antiparallel bilayer of GaS on H-MoTe2 with its upper layer shifted 5/12 of the cell's long diagonal from AbA AccA stacking, sites lettered from the bottom, anions in capitals, strained to a common lattice, AbA BaaB is at 1/3 by r²SCAN+rVV10 (remark: not checked against measurements) => energy relative to AbA BaaB stacking 9.29 meV per unit cell, interlayer spacing d (between the facing atomic planes) 3.474 Å, Δφ (electrostatic potential in vacuum, above minus below) 28.2 mV